Computed values

| formula | case | functional | remark | binding energy (positive if bound) relative to 2 separate atoms of interstitial F 0.3 Å into the monolayer MoS2 (Fermi level at the VBM of monolayer MoS2) [eV] | binding energy (positive if bound) relative to 2 separate atoms of interstitial F 0.3 Å into the monolayer MoS2 (Fermi level at mid-gap of monolayer MoS2) [eV] |
|---|---|---|---|---|---|
| an S vacancy with added 2 F near the interface of amorphous HfO2 on monolayer MoS2 | 1.5 Å into the monolayer MoS2 from interface 1 | r2SCAN+rVV10 | one site in one model; not checked against measurements | 2.54 | 0.81 |